[r2SCAN meta-GGA] Hg8SSe7 [P3m1]: density = 7.800 g/cm³, mean distance to the nearest neighbour = 2.655 Å, lattice constant a = 4.349 Å, lattice constant c = 28.46 Å, mean distance from the Hg site to its 4 nearest neighbours = 2.665 Å
[r2SCAN meta-GGA] AlIn3PSb3 [P3m1]: density = 5.097 g/cm³, mean distance to the nearest neighbour = 2.694 Å, lattice constant a = 4.432 Å, lattice constant c = 14.70 Å, mean distance from the Sb site to its 4 nearest neighbours = 2.774 Å
[r2SCAN meta-GGA] NaSiH [P21/m]: density = 1.715 g/cm³, mean distance to the nearest neighbour = 1.815 Å, lattice constant a = 4.686 Å, lattice constant b = 3.856 Å, lattice constant c = 6.038 Å, β of the conventional cell = 112.4 °
[r2SCAN meta-GGA] CuCaSr2 [P4mm]: density = 3.139 g/cm³, mean distance to the nearest neighbour = 3.349 Å, lattice constant a = 3.827 Å, lattice constant c = 10.07 Å, mean distance from the Cu site to its 8 nearest neighbours = 3.218 Å
[r2SCAN meta-GGA] In2STe2 [Imm2]: density = 5.043 g/cm³, mean distance to the nearest neighbour = 2.582 Å, lattice constant a = 4.395 Å, lattice constant b = 12.79 Å, lattice constant c = 6.055 Å, mean distance from the In site to its first shell of neighbours = 2.422 Å
[r2SCAN meta-GGA] Ti5MoC4Si2 [P3m1]: density = 5.101 g/cm³, mean distance to the nearest neighbour = 2.201 Å, lattice constant a = 3.070 Å, lattice constant c = 17.53 Å, mean distance from the Mo site to its 3 nearest neighbours = 2.117 Å
[r2SCAN meta-GGA] La2Ge2S [R-3m]: density = 6.086 g/cm³, mean distance to the nearest neighbour = 2.830 Å, lattice constant a = 4.307 Å, lattice constant c = 23.19 Å, mean distance from the S site to its 6 nearest neighbours = 3.047 Å
[r2SCAN meta-GGA] GaCu2BS4 [I-4]: density = 4.289 g/cm³, mean distance to the nearest neighbour = 2.076 Å, lattice constant a = 5.138 Å, lattice constant c = 9.851 Å, mean distance from the Ga site to its 4 nearest neighbours = 2.286 Å
[HSE06 hybrid DFT] Be3CdS2Te2 [Pm]: density = 4.553 g/cm³, mean distance to the nearest neighbour = 2.231 Å, lattice constant a = 6.756 Å, lattice constant b = 3.875 Å, lattice constant c = 6.811 Å, β of the conventional cell = 110.2 °
[HSE06 hybrid DFT] Mg3Be2Se5 [R3m]: density = 3.594 g/cm³, mean distance to the nearest neighbour = 2.378 Å, lattice constant a = 3.957 Å, lattice constant c = 49.67 Å, mean distance from the Mg site to its 4 nearest neighbours = 2.522 Å
[r2SCAN meta-GGA] Au6In [P4/mmm]: density = 15.88 g/cm³, mean distance to the nearest neighbour = 2.822 Å, lattice constant a = 4.037 Å, lattice constant c = 8.322 Å, mean distance from the In site to its 12 nearest neighbours = 2.946 Å
[r2SCAN meta-GGA] RuCa2H6 [Fm-3m]: density = 3.354 g/cm³, mean distance to the nearest neighbour = 1.890 Å, lattice constant a = 7.185 Å, mean distance from Ca to its 12 nearest neighbours = 2.542 Å; vs observed: density = 3.32 g/cm³ (fluorite-type metal lattice), a = 7.24 Å (fluorite-type metal lattice, X-ray powder diffraction)
[DFT (PBEsol)] Dy4Ni4BiSb3 [P-43m]: density = 9.699 g/cm³, mean distance to the nearest neighbour = 2.710 Å, lattice constant a = 6.298 Å, mean distance from the Ni site to its 8 nearest neighbours = 2.727 Å
[r2SCAN meta-GGA] defect chalcopyrite Al2ZnSe4: density = 4.276 g/cm³, mean distance to the nearest neighbour = 2.408 Å, lattice constant a = 5.571 Å, lattice constant c = 10.89 Å, shortest distance from Zn to another atom = 2.469 Å; vs observed: density = 4.37 g/cm³ (chalcopyrite type), a = 5.503, c = 10.9 Å (defect chalcopyrite, 298 K)
[HSE06 hybrid DFT] Al2CuAsTe2 [I-4m2]: density = 4.773 g/cm³, mean distance to the nearest neighbour = 2.534 Å, lattice constant a = 4.161 Å, lattice constant c = 17.99 Å, mean distance from the Te site to its 4 nearest neighbours = 2.603 Å
[r2SCAN meta-GGA] CdScLaHg [F-43m]: density = 7.883 g/cm³, mean distance to the nearest neighbour = 3.239 Å, lattice constant a = 7.481 Å, mean distance from the Hg site to its 8 nearest neighbours = 3.239 Å
[r2SCAN meta-GGA] Al2Si2AsP [Cm]: density = 2.809 g/cm³, mean distance to the nearest neighbour = 2.367 Å, lattice constant a = 20.45 Å, lattice constant b = 3.911 Å, lattice constant c = 6.767 Å, β of the conventional cell = 109.3 °
[r2SCAN meta-GGA] TiRuAl2 [P4/mmm]: density = 5.681 g/cm³, mean distance to the nearest neighbour = 2.616 Å, lattice constant a = 2.996 Å, lattice constant c = 6.607 Å, mean distance from the Ru site to its 12 nearest neighbours = 2.691 Å
[r2SCAN meta-GGA] TaCa3O4 [P2/c]: density = 6.047 g/cm³, mean distance to the nearest neighbour = 2.287 Å, lattice constant a = 5.847 Å, lattice constant b = 6.644 Å, lattice constant c = 5.458 Å, β of the conventional cell = 108.9 °
[r2SCAN meta-GGA] AlRbSi [P63/mmc]: density = 2.561 g/cm³, mean distance to the nearest neighbour = 2.905 Å, lattice constant a = 4.247 Å, lattice constant c = 11.67 Å, mean distance from the Rb site to its 12 nearest neighbours = 3.811 Å
[r2SCAN meta-GGA] HfPb2O4 [P42/mbc]: density = 8.636 g/cm³, mean distance to the nearest neighbour = 2.126 Å, lattice constant a = 8.896 Å, lattice constant c = 6.384 Å, mean distance from the Pb site to its 3 nearest neighbours = 2.245 Å
[r2SCAN meta-GGA] HfWTi2C4 [R3m]: density = 9.784 g/cm³, mean distance to the nearest neighbour = 2.191 Å, lattice constant a = 3.120 Å, lattice constant c = 30.57 Å, mean distance from the Hf site to its 6 nearest neighbours = 2.267 Å
[DFT (PBEsol)] W3VN4 [Amm2]: density = 14.15 g/cm³, mean distance to the nearest neighbour = 2.132 Å, lattice constant a = 2.825 Å, lattice constant b = 5.604 Å, lattice constant c = 9.765 Å, mean distance from the V site to its 6 nearest neighbours = 2.130 Å
[DFT (PBEsol)] CsNaH4N2 [Pm]: density = 2.469 g/cm³, mean distance to the nearest neighbour = 1.433 Å, lattice constant a = 5.413 Å, lattice constant b = 3.779 Å, lattice constant c = 6.588 Å, β of the conventional cell = 110.3 °